| formula | symmetry | method | average volume per atom [A^3/atom] |
|---|---|---|---|
| HgZnS2 | P-4m2 | GGA-PBEsol | 22.2 |